First-principles data

formula, space group, method, remark, result
tetragonal YScO2S, #99, GGA-PBEsol, -, orientationally averaged effective hole mass (harmonic average) 0.877 m₀; Voigt–Reuss–Hill shear modulus 36.03 GPa; VRH Young's modulus 97.15 GPa; C11 200.5 GPa; C12 64.85 GPa
monoclinic HfZr5In3N3, #8, PET-OMat-S (machine-learned potential), -, B_0 128 GPa
hexagonal Ti4CuAlN2, #187, r²SCAN, -, DOS within ~0.2 eV of E_F 0.503 states/eV per atom
Hf5InN4, Pm, PET-OMat-S (machine-learned potential), doubtful: it includes the strain energy of another functional's geometry, formation energy referenced to the R-3m phases of In3N2 and Hf3N2 -84.59 meV per atom